crystal  system  theory  remark  harmonic wavenumber [cm⁻¹]
hydroxylated α-cristobalite SiO2(101) (single silanols, 4.9 OH/nm²)  band of the C-H stretch of CH2 bonded to two C (mixed with the symmetric C-H stretch of CH2 bonded to two C; one mode per cell) at the reacting site after the step O-H* + Ir(MeCp)(chd) → O-Ir(chd)* + MeCpH (chd = 1,3-cyclohexadiene), cell covering 1.6 square nanometres  rev-vdW-DF2  such values missed their lab check in r2SCAN+rVV10; the product may have lower forms  2925